Simulation summary

1. ZnBeSi2N4 [I-4]: HSE minimum vertical separation between the two lowest conduction bands near the CBM (HSE06, up to 5 eV) 1.20 eV
2. GaV3O9 [C2/c]: HSE minimum vertical separation between the two lowest conduction bands near the CBM (HSE06, up to 5 eV) 0.09 eV
3. TiSnO4 [I41md]: HSE minimum vertical separation between the two lowest conduction bands near the CBM (HSE06, up to 5 eV) 0.52 eV
4. Sr4Ga6O13 [Iba2]: HSE minimum vertical separation between the two lowest conduction bands near the CBM (HSE06, up to 5 eV) 1.82 eV
5. La3NdGa4O12 [Pm]: HSE (remark: without spin-orbit coupling) minimum vertical separation between the two lowest conduction bands near the CBM (HSE06, up to 5 eV) 0.78 eV
6. brownmillerite Sr2In2O5: HSE minimum vertical separation between the two lowest conduction bands near the CBM (HSE06, up to 5 eV) 2.85 eV
7. Ti2SnO6 [P-31m]: HSE minimum vertical separation between the two lowest conduction bands near the CBM (HSE06, up to 5 eV) 1.14 eV
8. Ca2Ta2O7 [Fd-3m]: HSE minimum vertical separation between the two lowest conduction bands near the CBM (HSE06, up to 5 eV) 0.00 eV
9. tetragonal zircon BiVO4: HSE minimum vertical separation between the two lowest conduction bands near the CBM (HSE06, up to 5 eV) 0.34 eV
10. double perovskite Sr2AlNbO6: HSE minimum vertical separation between the two lowest conduction bands near the CBM (HSE06, up to 5 eV) 0.00 eV
11. scheelite-type PbWO4 [I41/a]: HSE minimum vertical separation between the two lowest conduction bands near the CBM (HSE06, up to 5 eV) 0.35 eV
12. Pb6SiO8 [F-43m]: HSE minimum vertical separation between the two lowest conduction bands near the CBM (HSE06, up to 5 eV) 0.77 eV
13. BaCdO2 [Pnma]: HSE minimum vertical separation between the two lowest conduction bands near the CBM (HSE06, up to 5 eV) 1.46 eV
14. defect chalcopyrite ZnAl2Te4, carriers: electrons: HSE minimum vertical separation between the two lowest conduction bands near the CBM (HSE06, up to 5 eV) 0.21 eV
15. ZrSn2O6 [P-31m]: HSE minimum vertical separation between the two lowest conduction bands near the CBM (HSE06, up to 5 eV) 1.64 eV
16. rhombohedral Al4C3: HSE minimum vertical separation between the two lowest conduction bands near the CBM (HSE06, up to 5 eV) 1.48 eV
17. Ga3AlP4 [I-42m], carriers: electrons: HSE minimum vertical separation between the two lowest conduction bands near the CBM (HSE06, up to 5 eV) 0.00 eV
18. CuTaO3 [C2/m]: HSE minimum vertical separation between the two lowest conduction bands near the CBM (HSE06, up to 5 eV) 0.43 eV
19. ScGaO3 [C2/m]: HSE minimum vertical separation between the two lowest conduction bands near the CBM (HSE06, up to 5 eV) 0.68 eV
20. La6WO12 [R-3]: HSE minimum vertical separation between the two lowest conduction bands near the CBM (HSE06, up to 5 eV) 0.07 eV
21. petedunnite (CaZnSi2O6) [C2/c]: HSE minimum vertical separation between the two lowest conduction bands near the CBM (HSE06, up to 5 eV) 2.48 eV
22. HfGe2O6 [P42/mnm]: HSE minimum vertical separation between the two lowest conduction bands near the CBM (HSE06, up to 5 eV) 0.39 eV
23. Sn3WO6 [C2/c]: HSE minimum vertical separation between the two lowest conduction bands near the CBM (HSE06, up to 5 eV) 0.02 eV
24. orthorhombic perovskite LaInO3: HSE minimum vertical separation between the two lowest conduction bands near the CBM (HSE06, up to 5 eV) 2.13 eV
25. orthorhombic ZnSiN2: HSE minimum vertical separation between the two lowest conduction bands near the CBM (HSE06, up to 5 eV) 1.90 eV
26. orthorhombic CaZrO3 [Pnma]: HSE minimum vertical separation between the two lowest conduction bands near the CBM (HSE06, up to 5 eV) 0.11 eV
27. MgCdGe2P4 [I-4], carriers: electrons: HSE minimum vertical separation between the two lowest conduction bands near the CBM (HSE06, up to 5 eV) 0.04 eV
28. ZnIn2GeN4 [I-42m]: HSE minimum vertical separation between the two lowest conduction bands near the CBM (HSE06, up to 5 eV) 2.78 eV
29. CuInW2O8 [C2/c]: HSE minimum vertical separation between the two lowest conduction bands near the CBM (HSE06, up to 5 eV) 0.28 eV
30. grossite CaAl4O7: HSE minimum vertical separation between the two lowest conduction bands near the CBM (HSE06, up to 5 eV) 2.49 eV
31. Y3InO6 [Ia-3], carriers: electrons: HSE minimum vertical separation between the two lowest conduction bands near the CBM (HSE06, up to 5 eV) 2.32 eV
32. Ba4Nb2WO12 [R-3m]: HSE minimum vertical separation between the two lowest conduction bands near the CBM (HSE06, up to 5 eV) 0.15 eV